rock-salt PoSr, (001) surface, 16.9 Å film by DFT-HSE06 -> calculated minimum direct band gap 2.376 eV
rhombohedral La2RhSe (space group R-3m, no. 166), (11-20) surface, 8.2 Å film by r2SCAN+SOC (remark: doubtful: it includes the strain energy of another functional's geometry) -> specific surface energy 0.96 J m⁻²
orthorhombic CSc3Zn (space group Cmcm, no. 63) by PET-MAD-S 1.6 (machine-learned potential) -> Voigt–Reuss–Hill shear modulus 42.79 GPa, VRH-averaged elastic modulus E 108.3 GPa, Poisson's ratio νH in the Hill approximation 0.266, speed of sound (longitudinal, polycrystalline) 5.835 km/s, vt (polycrystal) 3.293 km/s, Debye temperature from elastic constants 417.2 K
SrAs (space group P-6m2), (11-20) surface, 14.4 Å film by DFT (LDA) (remark: doubtful) -> density of states within about 0.2 eV of the Fermi energy 0.258 states/eV per atom
monoclinic AgCNS (space group P21/m, no. 11) by vdW-DF2 -> CBM effective mass 0.76 m₀
rhombohedral CsRhSe2 (space group R3m, no. 160), (11-20) surface, 7.8 Å film by DFT-PBEsol -> electron affinity 2.79 eV
Sc4RuCu2Zn (space group R-3m), neutral Cu-on-Ru antisite, 32-atom cell, from the pure elements by DFT-r2SCAN -> ΔEf 0.84 eV
orthorhombic ordered Ta2.5Nb0.5Cd2 (space group Cmmm, no. 65) by MS-PBEl (remark: doubtful: it includes the strain energy of another functional's geometry) -> E_f 0.15 eV per atom
tetragonal F4Nb (space group I4/mmm, no. 139), freestanding sheet, 1 layer by r2SCAN+D3(BJ) -> nearest-neighbor distance averaged over all atoms 1.934 Å, thickness excluding van der Waals radii 3.719 Å, length of lattice vector a 4.092 Å
monoclinic AlInS3 (space group C2/m, no. 12), neutral aluminum-on-indium antisite (Al_In), 30-atom cell by r2SCAN+D3(BJ)-ATM -> calculated width of the largest electronic gap close to EF 1.841 eV, calculated E_gap (HOMO-LUMO) 1.841 eV
tetragonal Pd2Sc3 (space group P4/mbm, no. 127), (100) surface, 10.9 Å film by DFT-r2SCAN -> nearest-neighbor distance averaged over all atoms 2.721 Å, extent of the slab's atomic coordinates along the surface normal 9.378 Å, minimum atomic pair distance r_min 2.678 Å
tetragonal GeHfSe (space group P4/nmm, no. 129), (100) surface, 3.7 Å film by DFT-r2SCAN -> nearest-neighbor distance averaged over all atoms 2.591 Å, extent of the slab's atomic coordinates along the surface normal 3.200 Å, minimum atomic pair distance r_min 2.486 Å
rhombohedral AlBa2O6Ru (space group R-3m, no. 166), neutral ruthenium-on-aluminum antisite (Ru_Al) (site 1 of 2), 40-atom cell by DFT-r2SCAN (remark: not the ground state; doubtful: the moment doesn't fit the electron count, so bands are partly filled on this k-mesh) -> total spin magnetic moment of the cell 12.75 μ_B, highest spin moment of any atom 1.700 μ_B
hexagonal CoNi2Pd (space group P-6m2, no. 187), (11-20) surface, 6.4 Å film by DFT-r2SCAN -> vacuum work function 4.47 eV
triclinic MnO2Rb (space group P-1, no. 2), neutral rubidium vacancy (V_Rb) (7-fold site), 24-atom cell, from the pure elements by DFT-r2SCAN (remark: not the ground state) -> ΔEf 2.20 eV
rhombohedral GdOPZn (space group R-3m, no. 166), (11-20) surface, 9.7 Å film by DFT-r2SCAN -> net magnetic moment μ 1.75 μB/atom